freestanding HfO₂ membrane with (011) faces and 8 cation layers, derived from the polar oIII polymorph (Pca2_1), polar axis ∥ c, surface O-to-F exchange (2 F per O) at a coverage of 2 exchanged O per 37 Å² on each face; r2SCAN+rVV10 (remark: not checked against measurements); average bond length in cation layer 1 from the positive polar surface: 2.049 Å; average bond length in cation layer 2 from the positive polar surface: 2.117 Å; average bond length in cation layer 3 from the positive polar surface: 2.120 Å; average bond length in cation layer 4 from the positive polar surface: 2.118 Å; average bond length in cation layer 5 from the positive polar surface: 2.116 Å; average bond length in cation layer 6 from the positive polar surface: 2.121 Å
a free-standing (001) film of 6 cation layers cut from monoclinic (P21/c) ZrO2, 2×1 cell, bare; r2SCAN+rVV10 (remark: not checked against measurements); ⟨d_bond⟩ in cation layer 1 from the surface (both faces averaged): 2.053 Å; ⟨d_bond⟩ in cation layer 2 from the surface (both faces averaged): 2.141 Å; ⟨d_bond⟩ in cation layer 3 from the surface (both faces averaged): 2.145 Å
unsupported (011) nanosheet comprising 8 cationic layers of m-Hf₀.₅Zr₀.₅O₂ (P21/c), alternating Hf/Zr planes, under -3% in-plane biaxial strain, no adsorbates; r2SCAN+rVV10 (remark: not checked against measurements); average bond length in cation layer 1 from the surface with the higher vacuum level: 2.060 Å; average bond length in cation layer 2 from the surface with the higher vacuum level: 2.103 Å; average bond length in cation layer 3 from the surface with the higher vacuum level: 2.122 Å; average bond length in cation layer 4 from the surface with the higher vacuum level: 2.118 Å; average bond length in cation layer 5 from the surface with the higher vacuum level: 2.118 Å; average bond length in cation layer 6 from the surface with the higher vacuum level: 2.122 Å